Calculated properties

formula & space group & functional & shear modulus (Hill average) [GPa] & Young's modulus (Hill average) [GPa] \\
\hline
AlScLa$_2$O$_6$ & P2$_1$/c & PBEsol & 92.97 & 237.1 \\